Calculations on LiInAlGeSb (R3m) with r²SCAN+rVV10 yield a shear modulus of 34 GPa and an E-modulus of 84 GPa.

With r²SCAN, we obtain for Co<sub>2</sub>Si<sub>3</sub>P (P-4m2) a net spin moment of 0.00 μ_B/atom.